Calculated properties

Calculations on In₂VCl₅Br (space group I4mm, No. 107) with r2SCAN yield a ρ of 3.763 g/cm^3, a mean nearest-neighbour (NN) spacing of 2.514 angstrom, an a of 6.737 angstrom, a c-axis lattice parameter of 10.46 angstrom and a mean bond length between the In site and its 12 nearest neighbours of 3.505 angstrom.